Computed values

Tl2AgCuF6 [Fm-3m] / r2SCAN+rVV10 / magnetisation μ0M: 0.00 T